Computed values

| formula | system | method | remark | 50 eV total electron ionisation (EI) cross-section [Å²] | 70 eV total electron ionisation (EI) cross-section [Å²] | 100 eV total electron ionisation (EI) cross-section [Å²] | 200 eV total electron ionisation (EI) cross-section [Å²] | 500 eV total electron ionisation (EI) cross-section [Å²] | 1000 eV total electron ionisation (EI) cross-section [Å²] |
|---|---|---|---|---|---|---|---|---|---|
| gaseous P(NMe2)2 | name: bis(dimethylamido)phosphorus | binary-encounter-Bethe (BEB) theory on G0W0 levels//ωB97X-D3(BJ) | not checked against measurements | 20.5 | 21.4 | 20.6 | 16.0 | 9.28 | 5.59 |
| gaseous Pt(MeCp)Me | name: methyl(methylcyclopentadienyl)platinum | binary-encounter-Bethe (BEB) theory on G0W0 levels//ωB97X-D3(BJ) | not checked against measurements; a ground state's spin is unsure | 26.0 | 27.0 | 26.0 | 20.4 | 11.9 | 7.22 |
| gaseous MgCl(NiPr2) | name: chloro(diisopropylamido)magnesium | binary-encounter-Bethe (BEB) theory on Hartree-Fock orbitals with an ωB97M-V threshold | not checked against measurements | 22.4 | 23.6 | 22.8 | 17.9 | 10.4 | 6.28 |
| gaseous Ni(CO)(CNMe) | name: carbonyl(methyl isocyanide)nickel | binary-encounter-Bethe (BEB) theory on G0W0 levels//ωB97X-D3(BJ) | not checked against measurements | 14.0 | 15.3 | 15.6 | 13.6 | 8.90 | 5.68 |
| gaseous Co(MeCp)(chd) | name: (1,3-cyclohexadiene)(methylcyclopentadienyl)cobalt | binary-encounter-Bethe (BEB) theory on Hartree-Fock orbitals with an ωB97M-V threshold | not checked against measurements; its ionization threshold is unsure | 27.2 | 29.4 | 29.3 | 24.2 | 14.7 | 9.07 |
| gaseous Mo(CO) | name: carbonylmolybdenum | binary-encounter-Bethe (BEB) theory on G0W0 levels//ωB97X-D3(BJ) | not checked against measurements | 10.6 | 10.9 | 10.5 | 8.27 | 4.88 | 2.96 |
| gaseous Mo(NtBu)2(OH) | name: bis(tert-butylimido)(hydroxo)molybdenum | binary-encounter-Bethe (BEB) theory on G0W0 levels//ωB97X-D3(BJ) | not checked against measurements | 33.8 | 35.7 | 34.8 | 27.7 | 16.3 | 9.86 |
| gaseous Mg(OH)(Me-amd) | name: (N,N'-dimethylacetamidinato)(hydroxo)magnesium | binary-encounter-Bethe (BEB) theory on Hartree-Fock orbitals with an ωB97M-V threshold | not checked against measurements | 16.7 | 17.9 | 17.6 | 14.2 | 8.44 | 5.13 |
| gaseous Co(MeCp)(CO) | name: carbonyl(methylcyclopentadienyl)cobalt | binary-encounter-Bethe (BEB) theory on G0W0 levels//ωB97X-D3(BJ) | not checked against measurements | 20.0 | 21.6 | 21.6 | 18.1 | 11.2 | 6.97 |
| gaseous GaEtCl | name: chloro(ethyl)gallium | binary-encounter-Bethe (BEB) theory on G0W0 levels//ωB97X-D3(BJ) | not checked against measurements | 12.4 | 12.9 | 12.4 | 9.84 | 5.93 | 3.68 |
| gaseous BMe(OMe) | name: methoxo(methyl)boron | binary-encounter-Bethe (BEB) theory on G0W0 levels//ωB97X-D3(BJ) | not checked against measurements | 9.30 | 9.90 | 9.68 | 7.74 | 4.57 | 2.78 |
| gaseous W(C2Me2)(CO)5 | name: (2-butyne)pentacarbonyltungsten | binary-encounter-Bethe (BEB) theory on G0W0 levels//ωB97X-D3(BJ) | not checked against measurements | 29.6 | 31.8 | 31.5 | 25.8 | 15.5 | 9.52 |
| gaseous Ru(EtCp) | name: (ethylcyclopentadienyl)ruthenium | binary-encounter-Bethe (BEB) theory on G0W0 levels//ωB97X-D3(BJ) | not checked against measurements | 27.0 | 27.9 | 26.7 | 20.9 | 12.1 | 7.33 |
| gaseous Ir(PF3)2 | name: bis(trifluorophosphine)iridium | binary-encounter-Bethe (BEB) theory on G0W0 levels//ωB97X-D3(BJ) | not checked against measurements | 16.8 | 18.6 | 19.1 | 16.5 | 10.5 | 6.57 |
| gaseous IrCp(NCMe) | name: (acetonitrile)(cyclopentadienyl)iridium | binary-encounter-Bethe (BEB) theory on G0W0 levels//ωB97X-D3(BJ) | not checked against measurements | 25.4 | 26.6 | 25.7 | 20.4 | 11.9 | 7.24 |
| gaseous CoCp(CO) | name: carbonyl(cyclopentadienyl)cobalt | binary-encounter-Bethe (BEB) theory on G0W0 levels//ωB97X-D3(BJ) | not checked against measurements | 17.1 | 18.6 | 18.7 | 15.8 | 9.87 | 6.17 |
| gaseous W(NH2) | name: amidotungsten | binary-encounter-Bethe (BEB) theory on G0W0 levels//ωB97X-D3(BJ) | not checked against measurements; a ground state's spin is unsure | 10.7 | 10.6 | 9.87 | 7.49 | 4.29 | 2.57 |
| gaseous Mo(NtBu)(OH)2 | name: (tert-butylimido)dihydroxomolybdenum | binary-encounter-Bethe (BEB) theory on G0W0 levels//ωB97X-D3(BJ) | not checked against measurements; a ground state's spin is unsure | 22.4 | 23.8 | 23.3 | 18.7 | 11.1 | 6.78 |
| gaseous Hf(NMe2)3 | name: tris(dimethylamido)hafnium | binary-encounter-Bethe (BEB) theory on G0W0 levels//ωB97X-D3(BJ) | not checked against measurements | 31.0 | 32.3 | 31.1 | 24.4 | 14.2 | 8.55 |
| gaseous SiCl(NMe2)2 | name: chlorobis(dimethylamido)silicon | binary-encounter-Bethe (BEB) theory on G0W0 levels//ωB97X-D3(BJ) | not checked against measurements | 22.9 | 23.9 | 23.1 | 18.0 | 10.4 | 6.27 |
| gaseous Ga(dmae) | name: (2-dimethylaminoethoxo)gallium | binary-encounter-Bethe (BEB) theory on G0W0 levels//ωB97X-D3(BJ) | not checked against measurements | 17.7 | 18.8 | 18.5 | 15.1 | 9.19 | 5.70 |
| gaseous Mo(EtCp)(NO) | name: (ethylcyclopentadienyl)(nitrosyl)molybdenum | binary-encounter-Bethe (BEB) theory on G0W0 levels//ωB97X-D3(BJ) | not checked against measurements; a ground state's spin is unsure | 26.8 | 28.1 | 27.3 | 21.7 | 12.7 | 7.72 |
| gaseous HfHCl2 | name: dichlorohydridohafnium | binary-encounter-Bethe (BEB) theory on G0W0 levels//ωB97X-D3(BJ) | not checked against measurements | 11.7 | 12.0 | 11.4 | 8.69 | 4.96 | 2.97 |
| gaseous CrF | name: chromium monofluoride | binary-encounter-Bethe (BEB) theory on G0W0 levels//ωB97X-D3(BJ) | not checked against measurements | 5.21 | 5.71 | 5.86 | 5.19 | 3.39 | 2.15 |